Compound  Symmetry  Case  Functional  Result
Mg4CdZnAs4  Pm  -  DFT-PBEsol  harmonic mean of the directional hole effective masses 0.319 m_0
monoclinic NiPdPt$_2$Fe$_2$  Cm  uniaxially strained by +3.6% along [100]  PET-OMat-S (machine-learned potential)  atomic volume 13.8 Å³/atom
CaMgSi  P4/nmm  -  DFT-PBEsol  C$_{33}$ 92.86 GPa; C$_{44}$ 37.32 GPa; ν$_{VRH}$ 0.210; polycrystalline longitudinal sound velocity 6.691 km s⁻¹; S-wave velocity of the polycrystalline material 4.054 km s⁻¹; Debye temperature derived from elastic moduli 470.2 K
hexagonal Ru$_4$Mo  P$\bar{6}$m2  +2% (0001) biaxial strain  DFT-PBEsol  mean density of states in a window of roughly ±0.2 eV centred on E$_F$ 0.955 states/eV per atom; strain energy 20.49 meV per atom; average in-plane stress (σ$_{xx}$ + σ$_{yy}$)/2 (tensile > 0) 11.56 GPa